{"formula": "GaPb", "sg": "C2/m", "xc": "GGA-PBEsol", "⟨dNN⟩ (Ga site, 11-fold coordination) [Å]": 3.175}